According to r2SCAN+rVV10, from the Fermi surface, rhodplumsite (Rh3Pb2S2) has a ⟨ωp⟩ of 2.83 eV. According to perturbation theory (r2SCAN), Mg3Sb2 (P-3m1) (temperature: 900, bands: hse06, carriers: holes, doping: 19) has a high-frequency dielectric constant ε∞ used in the AMSET calculation of 11.3. According to r2SCAN+rVV10, Al2 Mg1 S4 (R-3m) has a r2SCAN phonon thermal conductivity in the a direction at 300 K from Boltzmann transport theory of 25.32 W/m·K, a lattice contribution to the thermal conductivity along b at 300 K (Boltzmann transport, r2SCAN meta-GGA) of 25.32 W/m·K, a c-axis phonon thermal conductivity κph at T = 300 K (Boltzmann transport equation, r²SCAN meta-GGA) of 3.91 W/m·K, a Λ50 at 300 K (phonon BTE, r2SCAN) of 59.1 nm, an average LTC at 300 K excluding isotope scattering, from r2SCAN Boltzmann transport calculations of 18.41 W/m·K and a four-phonon scattering rate of heat-carrying phonons normalized to their total rate at 300 K (Boltzmann equation, r2SCAN functional) of 6.1 %. According to r2SCAN+rVV10, Ge2 Li1 Te3 (C2/m) has an average volume per atom of 28.4 A^3/atom. At the r2SCAN level, Ge1 Mg1 P2 (I-42d) shows a mass per unit volume of 2.99 g/cm³, an E_compound − E_competing phases of 4 meV/atom and a cohesion energy of 3.49 eV per atom. In the lab, Ge1 Mg1 P2 (sphalerite, F-43m) shows a density of 2.92 g/cm³ (298 K, X-ray). According to r2SCAN+rVV10, Ba4 Bi5 Sn2 (P2/m) has an incompressibility of 36 GPa. At the r2SCAN+rVV10 level, Ag2 Cl5 Hg1 (C2/c) (remark: the magnetic order is undecided) shows a site magnetic moment (max.) of 0.35 μB, a saturation magnetisation μ_0M_s of 0.00 T and an energy of the lowest non-ferromagnetic order relative to the ferromagnetic state of -2 meV per magnetic atom. At the r2SCAN level, La2 Li1 O6 Os1 (P21/c) shows a mass per unit volume of 7.63 g/cm³, an E_compound − E_competing phases of -44 meV/atom and a cohesion energy of 6.18 eV per atom. At the r2SCAN level, Al4 Ni1 Ru3 (Pmmm) shows a G of 121 GPa and an E-modulus of 303 GPa. According to r2SCAN, Ti2 W1 (P-3m1) has a net magnetization of 0.00 μ_B/atom. According to r2SCAN, FeCrTeO6 (P42nm) has an E_f of -1.66 eV per atom. According to r2SCAN, the Al1 Si3 W2(101) surface (P4mm) has a specific surface energy of 2.48 J m⁻². According to r2SCAN, O6 Sr1 V2 (Pnma) has a mass per unit volume of 4.22 g/cm³, an E_compound − E_competing phases of -3 meV/atom and a cohesion energy of 5.95 eV per atom. According to r2SCAN+rVV10, In2 Ni2 Sc1 (P-3m1) has a G of 56 GPa and an E-modulus of 145 GPa. According to r2SCAN, Cs1 Ge1 S5 Ta1 (P-1) has a G of 10 GPa and an E-modulus of 26 GPa. According to r2SCAN, Rh1 Sc2 Y1 (Pnma) has an average volume per atom of 23.3 A^3/atom. According to G0W0 from r2SCAN (with r2SCAN's spin-orbit coupling added), O6 Sn1 Zr2 (P-31m) has a calculated spin-orbit-corrected G0W0 minimum direct gap of 4.77 eV and a calculated minimum direct gap minus fundamental gap from G0W0 with spin-orbit coupling of 0.41 eV. According to r2SCANh, Co3O2(BO3) (Pbam) has a calculated bandgap of 2.10 eV. At the r2SCAN level, AgInTe2 (I-42d) shows a r2SCAN high-frequency relative permittivity of 9.75. In the lab, it shows an electronic permittivity of 6.48 (300 K, E perpendicular to [111]). At the r2SCAN level, the Mo1 N3 Y1(010) surface (C2/c) shows a specific surface energy of 1.14 J m⁻². At the r2SCAN, quasi-harmonic to first order level, Al1 C2 Ti4 (Cmcm) shows a mean linear thermal expansion coefficient at 300 K from r2SCAN of 6.5 ppm/K, an average linear thermal expansion coefficient from 300 to 1000 K calculated with r2SCAN of 7.77 ppm/K, an average Grüneisen parameter at 300 K (r2SCAN) of 1.29 and a constant-volume thermal pressure coefficient at 300 K from the r2SCAN functional of 3.22 MPa/K. At the r2SCAN level, In1 La1 O1 (P4/nmm) shows a G of 15 GPa and an E-modulus of 42 GPa. At the r2SCAN+rVV10 level, Bi8 Pd3 Rh1 (P2/m) shows a mass per unit volume of 11.20 g/cm³, an E_compound − E_competing phases of 18 meV/atom, a cohesion energy of 3.50 eV per atom and a total density of states (TDOS) at EF of 0.42 per eV per atom. At the r2SCAN level, Zr4InGe7 (I-4m2) shows an E_f of -0.59 eV per atom. According to r2SCANh, Ba3 O9 Ti1 W1 Zn1 (P63mc) has an E_f of -2.94 eV per atom. At the r2SCAN+rVV10 level, the (10-13) surface of CaGaSn (P63/mmc) shows a workfunction of 4.15 eV. According to r2SCAN, quadruple perovskite DyCu3Mn4O12 (remark: 4f moments left out) has a net magnetization of 0.50 μ_B/atom. At the r2SCAN, for the best-conducting or the mean polarisation level, B1 Pd5 (C2/m) (remark: above a zero of ε1 at 4.94 eV that is too damped to count) shows a lowest plasmon energy ħω_p (highest-conductivity or averaged polarization) of 23.16 eV. According to r2SCAN+U, with HSE06's ε∞, Li4 O12 V7 (C2/m) has a static k value of 14.2. According to r2SCAN, the ordered ZnTe0.75Se0.25(11-20) surface (R3m) has a valence band maximum below the vacuum level of 5.52 eV. At the r2SCAN level, Zn2CoTa2O8 (C2/c) (remark: the magnetic order is undecided) shows a net magnetization of 0.23 μ_B/atom. According to the Bethe-Salpeter equation for an X-ray absorption spectrum (on r2SCAN's bands), Cu2MgIn2S5 (C2221) (element: S) (remark: at one of S's 3 sites) has a BSE-calculated cross-section σ at the first peak of the sulfur K-edge NEXAFS spectrum of 0.28 Mb.